Within GGA-PBEsol, a (110)-oriented surface of B2 FeRh (Pm-3m, cubic) (slab thickness = 8.4 Å) is found to have a surface energy of 2.3 J/m².
Within GGA-PBE, a (11-20)-oriented surface of STi (P-6m2, hexagonal) (slab thickness = 8.0 Å) is found to have a density of states within about 0.2 eV of the Fermi level of 0.903 states/eV per atom.